Simulation summary

Formula; System; Method; Remark; Result
amorphous InGaZnO4 with 6.9 OH per nm²; "N atom (bonded to 2 C and Ta; accepting an H bond from O; one of 2 alike) of intact adsorbed Ta(NMe2)5, coverage 0.86 per nm²"; HSE06 ΔSCF on r²SCAN+rVV10 geometries; "not checked against measurements; one small patch, and a learned potential made the glass; the surface is metastable, as it has a lower form; at best metastable, as a reacted form is lower"; core-level N 1s binding-energy shift (relative to N bonded to 2 C and Ta in gaseous Ta(NMe2)5, 1.45, 1.45 and 2.04 Å from its heavy neighbours) 0.05 eV
aluminum nitride (AlN); O–vacancy defect pair (O_N–V_N), charge -2, atom: N with 4 Al at 1.83 to 1.91 Å, 3.2 Å from the defect; r²SCAN ΔSCF; such values missed their lab check; "core-level N 1s binding-energy shift (relative to the perfect crystal) -1.43 eV; initial-state part of the N 1s shift (relative to the perfect crystal) -1.28 eV; final-state (screening) part of the N 1s shift (relative to the perfect crystal) -0.15 eV"
bare Si(100) p(2×2) surface with tilted dimers; N atom (bonded to 2 C and Si, and to Si of the surface) of intact adsorbed SiH3(NEt2), coverage 0.85 per nm²; PBEsol ΔSCF on r²SCAN+rVV10 geometries; "not checked against measurements; at best metastable, as a reacted form is lower"; core-level N 1s binding-energy shift (relative to N bonded to 2 C and Si in gaseous SiH3(NEt2)) 0.81 eV
gallium nitride (GaN); As–vacancy defect pair (As_N–V_N), charge -1, atom: N with 4 Ga at 1.89 to 2.00 Å, 3.4 Å from the defect; PBEsol ΔSCF on r²SCAN geometries; such values missed their lab check; core-level N 1s binding-energy shift (relative to the perfect crystal) -0.82 eV
α-cristobalite SiO2(101) with 4.9 single silanols per nm²; "N atom (in C12H31AlN3; bonded to 2 C and Al) of reacted Al(NEt2)3 (turned into C12H31AlN3 (with H from the slab, on O)), coverage 0.61 per nm²"; PBEsol ΔSCF on r²SCAN+rVV10 geometries; "not checked against measurements; other products may be lower"; core-level N 1s binding-energy shift (relative to N bonded to 2 C and Al in gaseous Al(NEt2)3) -0.16 eV
β-Si3N4 (0001) facet functionalized with NH2 at 6.0/nm² and NH at 6.0/nm²; "N atom (in C4H12HfN2; bonded to 2 C and Hf; one of 2 alike) of the adsorbed product of the step N-H* + N-Hf(NMe2)3* → (N)2Hf(NMe2)2* + HNMe2 (earlier: Hf(NMe2)4 binds at N-H and loses NMe2 as HNMe2), coverage 0.67 per nm²"; PBEsol ΔSCF on r²SCAN+rVV10 geometries; "not checked against measurements; the product may have lower forms"; core-level N 1s binding-energy shift (relative to N bonded to 2 C and Hf in gaseous Hf(NMe2)4) -1.33 eV
amorphous HfO2 bearing 6.7 fluorine atoms per square nanometer; N atom (bonded to 2 C and Si, and to Hf of the surface) of intact adsorbed SiMe3(NMe2), coverage 0.84 per nm²; PBEsol ΔSCF on r²SCAN+rVV10 geometries; "not checked against measurements; one small patch, and a learned potential made the glass; the surface is metastable, as it has a lower form"; core-level N 1s binding-energy shift (relative to N bonded to 2 C and Si in gaseous SiMe3(NMe2)) 1.04 eV
bare Cu(111); "N atom (bonded to 2 H and N, and to Cu of the surface; one of 2 alike) of intact adsorbed N2H4, coverage 1.14 per nm²"; r²SCAN ΔSCF on r²SCAN+rVV10 geometries; not checked against measurements; "core-level N 1s binding-energy shift (relative to N bonded to 2 H and N in gaseous N2H4, after adding the adsorbate-free surface's work function) -0.14 eV; initial-state part of the N 1s shift (relative to N bonded to 2 H and N in gaseous N2H4, after adding the adsorbate-free surface's work function) 3.23 eV; final-state (screening) part of the N 1s shift (relative to N bonded to 2 H and N in gaseous N2H4, after adding the adsorbate-free surface's work function) -3.37 eV"
sinoite (disilicon dinitride oxide); P-for-Si substitution (P_Si), charge +1, atom: N with 1 P at 1.64 Å and 2 Si at 1.77 to 1.78 Å, 1.6 Å from the defect; PBEsol ΔSCF on r²SCAN geometries; such values missed their lab check; core-level N 1s binding-energy shift (relative to the perfect crystal) 1.62 eV
clean (0001) face of Al2O3 in the alpha phase; "N atom (bonded to 2 C and W, and to Al of the surface; one of 2 alike) of intact adsorbed W(NtBu)2(NMe2)2, coverage 0.73 per nm²"; r²SCAN ΔSCF on r²SCAN+rVV10 geometries; not checked against measurements; "core-level N 1s binding-energy shift (relative to N bonded to 2 C and W in gaseous W(NtBu)2(NMe2)2) 0.73 eV; initial-state part of the N 1s shift (relative to N bonded to 2 C and W in gaseous W(NtBu)2(NMe2)2) 1.39 eV; final-state (screening) part of the N 1s shift (relative to N bonded to 2 C and W in gaseous W(NtBu)2(NMe2)2) -0.66 eV"
O-precovered Ru(0001) (0.25 ML, hcp sites, 2×2); "N atom (bonded to 2 C and Ti, and to Ru of the surface; one of 2 alike) of intact adsorbed Ti(NMe2)4, coverage 0.99 per nm²"; r²SCAN ΔSCF on r²SCAN+rVV10 geometries; not checked against measurements; "core-level N 1s binding-energy shift (relative to N bonded to 2 C and Ti in gaseous Ti(NMe2)4, after adding the adsorbate-free surface's work function) 0.40 eV; initial-state part of the N 1s shift (relative to N bonded to 2 C and Ti in gaseous Ti(NMe2)4, after adding the adsorbate-free surface's work function) 2.70 eV; final-state (screening) part of the N 1s shift (relative to N bonded to 2 C and Ti in gaseous Ti(NMe2)4, after adding the adsorbate-free surface's work function) -2.30 eV"
TiN(001)/amorphous HfO2/TiN(001) with an excess of 5.2 O atoms nm⁻²; "N atom (bonded to 6 Ti at 2.11 to 2.14 Å; 3.5 Å from the defect's centre; 4.3 Å into the electrode from the electrode's outer plane) at interstitial H (3.2 Å into the electrode from the electrode's outer plane) in a stack"; PBEsol ΔSCF on r²SCAN geometries; "atoms' shifts narrowly missed their lab check; one small model of the interface; the stack has a lower, rebuilt form"; "core-level N 1s binding-energy shift (relative to the same atom without the defect) -0.05 eV; initial-state part of the N 1s shift (relative to the same atom without the defect) -0.03 eV; final-state (screening) part of the N 1s shift (relative to the same atom without the defect) -0.02 eV"